{"compound": "reaction Ru(CH3)Cp(CO)2* → Ru(CH3)Cp(CO)* + CO* on Ru(0001)", "method": "harmonic transition-state theory on r2SCAN+rVV10//rev-vdW-DF2", "remark": "the same calculation in rev-vdW-DF2 missed its lab check on barriers; the saddle has no imaginary mode on a rigid slab; it probably has a faster way to split", "lg(k_fwd/s⁻¹) at 200 °C": 10.7, "lg(k_fwd/s⁻¹) at 300 °C": 11.1, "lg(k_fwd/s⁻¹) at 400 °C": 11.4, "log10 of the reverse rate constant in s⁻¹ at 300 °C, per site at unit coverages": 4.9, "reactive sticking coefficient at 300 °C (log10)": 0.0}
{"compound": "reaction IrCp(CO)2* → IrCp(CO)* + CO* on Si-terminated IrSi(011) (axes b < a < c)", "method": "r2SCAN+rVV10//rev-vdW-DF2", "remark": "the same calculation in rev-vdW-DF2 missed its lab check", "activation energy (E_a) relative to the adsorbed reactant state [eV]": 0.27, "transition-state energy referenced to the vapour-phase reactant [eV]": -2.48}
{"compound": "thermal atomic layer deposition of Ir on Ir(111) from IrCl(CO)₃ and CH₃CH(CH₃)OH, with IrCl(CO)₃ dosed first", "system": "doses: 10 Pa for 2 s then 100 Pa for 10 s, with 5 s purges", "method": "a mean-field microkinetic model on optB88-vdW//rev-vdW-DF2 (worse than guessing on published processes)", "remark": "this model missed its lab check; the model has no sink for the precursor's carbon, so any that stays limits growth; unlimited, CVD-like growth from an endless supply of gas; growth may be false, as it's under a layer whose volatility is assumed", "net Ir gain per ALD cycle at a substrate temperature of 200 °C [atoms/nm²]": 0.23}
{"compound": "α-cristobalite SiO2(101) with 4.9 F per nm²", "system": "etch step (*O)2SiF2 + ClF3(g) → (*O)SiF3 + *OClF2 (ClF3 breaking the Si-O back bond; once the site has reacted with 1 HF), 1.63 nm² cell", "method": "HSE06-D3(BJ)//r2SCAN+rVV10", "remark": "not checked against measurements; other bonds change too", "product energy relative to the separated reactants [eV]": -0.12}
{"compound": "beta-MoSi₂", "system": "carbon at an interstitial site", "method": "r2SCAN with HSE06 band edges", "remark": "an unsure finite-size correction; a lower state may be missing; a charge may not be stable; this method missed its lab check", "(0/2-) level relative to the valence band maximum [eV]": 0.22, "(0/2-) level's depth below the conduction band minimum [eV]": 0.31}
{"compound": "non-crystalline Ga₂O₃", "system": "Ga atom (neighbours O at 1.87, 1.90, 1.92, 1.93 and 2.25 Å; nearest metal Ga at 3.01 Å; 3.04 Å from the defect) at interstitial H (charge 0; as H on metal; nearest metals Ga at 1.8 Å, Ga at 2.5 Å, Ga at 2.5 Å, Ga at 2.8 Å and Ga at 3.0 Å)", "method": "LAK on r2SCAN geometries", "remark": "a learned potential made the glass; the isotropic part lacks core polarization; this form is never the stable one in HSE06", "⁶⁹Ga Fermi-contact hyperfine constant [MHz]": -14.2, "smallest-magnitude ⁶⁹Ga A-tensor principal value [MHz]": -13.5, "intermediate-magnitude principal component of the gallium-69 hyperfine interaction [MHz]": -14.3, "principal ⁶⁹Ga HFCC (largest in magnitude) [MHz]": -14.7}
{"compound": "Ruddlesden–Popper (RP) compound Ba₂TiO₄", "system": "stress-free, space group Cmcm, the ideal Ruddlesden-Popper cell's axes a ≤ b", "method": "r2SCAN+rVV10", "remark": "not checked against measurements; functionals give different space groups", "avg. ∠M–X–M (X = anion linking MX₆ octahedra) [degrees]": 176.9, "maximum lattice angle deviation from 90° [degrees]": 0.1}
{"compound": "amorphous Si₃N₄ with surface densities of 4.3 NH₂ and 4.3 NH per nm²", "system": "reaction [CH3O3S]* + HfCp(NMe2)3 → NMe2* + [CH3O3S]Hf(C5H5)(NMe2)2 (HfCp(NMe2)3 = (cyclopentadienyl)tris(dimethylamido)hafnium) at a full inhibitor layer of methanesulfonic acid (bound by MeSO3H + NH2* → CH3SO3* + NH3; 3.4 per nm²), 1.16 nm² periodic slab, gas held at 10 Pa", "method": "transition-state theory on HSE06-D3(BJ)//r2SCAN+rVV10", "remark": "not checked against measurements; from a constrained structure, not a true saddle; its edge-sharing tetrahedra may be unusually reactive; one patch of a glass that a learned potential made; the final products' energy is unknown; the slab has a lower form; with estimated vibrations", "log10 of the net rate per site in s⁻¹ at 150 °C, for this reaction in the absence of competing ones": -44.7, "log10 of the net rate per site in s⁻¹ at 250 °C, for this reaction in the absence of competing ones": -37.0, "log10 of the net rate per site in s⁻¹ at 350 °C, for this reaction in the absence of competing ones": -31.7}